First-principles data

gas-phase reaction InCl2(NHMe) → InHCl2 + HN=CH2; PBE0-D3(BJ) (remark: not checked against measurements); molar enthalpy of reaction, Δ_rH_m, at 298 K: 116.1 kJ/mol; ΔS(298 K, 1 bar) for the reaction: 151 J/(mol K)
gas-phase reaction Ge2H6 → GeH(GeH3) + H2; ωB97M-V//PBE0-D3(BJ) in PySCF (remark: not checked against measurements); molar enthalpy of reaction, Δ_rH_m, at 298 K: 165.1 kJ/mol
gas-phase reaction SiH3(NEtMe) → SiH4 + MeN=CHMe; PBE0-D3(BJ) (remark: not checked against measurements); molar enthalpy of reaction, Δ_rH_m, at 298 K: 121.7 kJ/mol; ΔS(298 K, 1 bar) for the reaction: 138 J/(mol K)
gas-phase reaction SiCl2I2 → SiCl2I + I; CCSD(T)//PBE0-D3(BJ); 298 K enthalpy of reaction: 289.5 kJ/mol
the gas-phase reaction Al(MeCp)I2 → AlHI2 + cyclo[C(CH2)CHCHCHCH]; ωB97M(2)//PBE0-D3(BJ) (remark: not checked against measurements); 298 K enthalpy of reaction: 207.7 kJ/mol
gas-phase reaction Nb(O)Et3 → Nb(O)HEt2 + C2H4; ωB97M-V//PBE0-D3(BJ) (remark: not checked against measurements); molar enthalpy of reaction, Δ_rH_m, at 298 K: 108.9 kJ/mol; free energy change ΔG for the reaction at 298 K, 1 bar: 76 kJ/mol; free energy change ΔG for the reaction at 500 K, 1 bar: 50 kJ/mol; free energy change ΔG for the reaction at 700 K, 1 bar: 24 kJ/mol
gas-phase oxidative addition Rh(MeCp) + HI → RhH(MeCp)I; PBE0-D3(BJ)//ωB97X-D3(BJ) (remark: the same calculation in ωB97M-V missed its lab check on transition metals' reaction enthalpies); H(products) − H(reactants) at 298 K: -241.6 kJ/mol
gas-phase reaction Al(dmap)I2 → Al(CH3N(CH2)CH2CH(CH3)O)I + HI, dmap: 1-dimethylamino-2-propoxide; ωB97M(2)//PBE0-D3(BJ) (remark: not checked against measurements); 298 K enthalpy of reaction: 282.1 kJ/mol
ligand redistribution Al(CH3)3(g) + AlI3(g) → Al(CH3)2I(g) + Al(CH3)I2(g); CCSD(T)//ωB97X-D3(BJ) (remark: not checked against measurements); H(products) − H(reactants) at 298 K: -29.3 kJ/mol
gas-phase reaction Sc(Me-amd)3 → Sc(Me-amd)2 + Me-amd, Me-amd: N,N'-dimethylacetamidinate; optB88-vdW//PBE0-D3(BJ) (remark: not checked against measurements); 298 K enthalpy of reaction: 433.7 kJ/mol
gas-phase reaction AsMe3 + H2O → AsMe2(OH) + CH4; PBE0-D3(BJ) (remark: not checked against measurements); molar enthalpy of reaction, Δ_rH_m, at 298 K: -21.7 kJ/mol; ΔS(298 K, 1 bar) for the reaction: 3 J/(mol K)
gas-phase reaction Zr(N(CH3)2)3Cp → Zr(CH3NCH2)(N(CH3)2)Cp + HN(CH3)2; r²SCAN+rVV10//PBE0-D3(BJ) (remark: not checked against measurements); 298 K enthalpy of reaction: 207.6 kJ/mol
vapor-phase abstraction reaction of MoI4 with hydrogen atoms producing MoI3 and HI; ωB97M-V//ωB97X-D3(BJ) (remark: this method missed its lab check on transition metals' reaction enthalpies); H(products) − H(reactants) at 298 K: -97.2 kJ/mol; reaction Gibbs energy Δ_rG at 100 °C and 1 bar: -119.2 kJ/mol; reaction Gibbs energy Δ_rG at 200 °C and 1 bar: -125.4 kJ/mol; reaction Gibbs energy Δ_rG at 300 °C and 1 bar: -131.5 kJ/mol; reaction Gibbs energy Δ_rG at 400 °C and 1 bar: -137.4 kJ/mol
gas-phase reaction MoBr5 + SiH4 → MoHBr4 + SiH3Br; r²SCAN-D4//PBE0-D3(BJ) (remark: not checked against measurements); molar enthalpy of reaction, Δ_rH_m, at 298 K: -13.6 kJ/mol
gas-phase reaction Al(CH3O)Cl2 → Al(CH3O)Cl + Cl; r²SCAN+rVV10//PBE0-D3(BJ) (remark: not checked against measurements); 298 K enthalpy of reaction: 481.2 kJ/mol
the gas-phase reaction Zr(NiPr2)4 → ZrH(NiPr2)3 + iPrN=CMe2; ωB97M-V//PBE0-D3(BJ) (remark: not checked against measurements); molar enthalpy of reaction, Δ_rH_m, at 298 K: 136.9 kJ/mol; free energy change ΔG for the reaction at 298 K, 1 bar: 68 kJ/mol; free energy change ΔG for the reaction at 500 K, 1 bar: 21 kJ/mol; free energy change ΔG for the reaction at 700 K, 1 bar: -24 kJ/mol